DFT results

At the r²SCAN ΔSCF on r²SCAN+rVV10 geometries level, an N atom (in C6H20HfN3O3Zr; bonded to 2 C and Zr; one of 3 alike) of the adsorbed product of the step Hf-O-H* + Zr(NMe2)4 → Hf-O-Zr(NMe2)3* + HNMe2 (earlier: HfCl4 binds at O-H and loses Cl as HCl, then H2O replaces the grafted group's Cl with OH, releasing HCl (three times)) on (101) face of alpha-cristobalite SiO2 carrying 4.9 hydroxyls per square nanometre as single silanols (coverage 0.61 per nm²) (remark: its lab check passed, but had no case like this; the product may have lower forms) shows an EB(N 1s) (adsorbate-free surface E_vac = 0, calibrated to one experimental line) of 402.99 eV.
At the PBEsol ΔSCF on r²SCAN+rVV10 geometries level, a surface N atom (bonded to H and Si, and to Si of the adsorbate; accepting an H bond from N, donating an H bond to N; level with the adsorbate-free surface's top heavy atom) beside the adsorbed product of the step N-H* + Si(nPr)(OMe)3 → N-Si(nPr)(OMe)2* + MeOH on β-Si3N4 (0001) with surface densities of 6.0 nm⁻² for NH2 and 6.0 nm⁻² for NH (coverage 0.67 per nm²) (remark: its lab check passed, but had no case like this; the product may have lower forms) shows an EB(N 1s) (adsorbate-free surface E_vac = 0, calibrated to one experimental line) of 401.46 eV and a N 1s chemical shift referenced to the substrate's own N 1s line of 0.91 eV.
At the r²SCAN ΔSCF on r²SCAN+rVV10 geometries level, an N atom (bonded to 2 C and Ta, and to Ga of the surface) of intact adsorbed Ta(NMe2)5 on a-InGaZnO4 functionalized with OH at 6.9 groups/nm² (coverage 0.86 per nm²) (remark: its lab check passed, but had no case like this; one small patch, and a learned potential made the glass; the surface is metastable, as it has a lower form; at best metastable, as a reacted form is lower) shows an EB(N 1s) (adsorbate-free surface E_vac = 0, calibrated to one experimental line) of 402.97 eV.
At the HSE06 ΔSCF on r²SCAN+rVV10 geometries level, an N atom (bonded to 2 C, and to Hf of the surface) of intact adsorbed pyridine on HfO2 (amorphous, 6.7 surface F per nm²) (coverage 0.84 per nm²) (remark: its lab check passed, but had no case like this; one small patch, and a learned potential made the glass; the surface is metastable, as it has a lower form) shows an EB(N 1s) (adsorbate-free surface E_vac = 0, calibrated to one experimental line) of 405.52 eV.
At the PBEsol ΔSCF on r²SCAN+rVV10 geometries level, a surface N atom (bonded to 2 H and Si, and to Al of the adsorbate; donating an H bond to N; 0.1 Å below the adsorbate-free surface's top heavy atom) beside intact adsorbed AlMe2Cl on (NH2 + H)/Si(100)-(2×1) (one pair per dimer, all NH2 on one side of the row) (coverage 0.85 per nm²) (remark: its lab check passed, but had no case like this) shows an EB(N 1s) (adsorbate-free surface E_vac = 0, calibrated to one experimental line) of 403.38 eV.
According to HSE06 ΔSCF on r²SCAN+rVV10 geometries, an N atom (bonded to 2 H and C, and to Al of the surface) of intact adsorbed aniline on Al2O3 (amorphous, 7.2 surface F per nm²) (coverage 0.90 per nm²) (remark: its lab check passed, but had no case like this; one small patch, and a learned potential made the glass; the surface is metastable, as it has a lower form; a bond of the surface opens) has an EB(N 1s) (adsorbate-free surface E_vac = 0, calibrated to one experimental line) of 407.32 eV.
According to RPBE ΔSCF on r²SCAN+rVV10 geometries, an N atom (in C8H25N4Ti, which has no bond to the surface; bonded to H, 2 C and Ti) of reacted Ti(NMe2)4 (turned into C8H25N4Ti (with H from the slab, with no bond to the surface)) on Ru(0001), with a full layer of H in fcc hollows (coverage 0.99 per nm²) (remark: its lab check passed, but had no case like this; other products may be lower; the hole is probably overscreened in this small cell; a charge-transfer final state, so the main line may lie higher) has a N 1s core-electron binding energy (CEBE) from EF on a scale anchored to one measured line of 400.80 eV.
According to RPBE ΔSCF on r²SCAN+rVV10 geometries, an N atom (in C6H18N3Sn; bonded to 2 C and Sn, and to Ti of the surface; one of 2 alike) of reacted Sn(NMe2)4 (split into C6H18N3Sn (on Ti) and C2H6N (on Ti)) on clean (100) surface of TiN (coverage 0.86 per nm²) (remark: its lab check passed, but had no case like this; other products may be lower; the hole is probably overscreened in this small cell) has a N 1s core-electron binding energy (CEBE) from EF on a scale anchored to one measured line of 398.78 eV and a N 1s chemical shift referenced to the substrate's own N 1s line of 1.57 eV.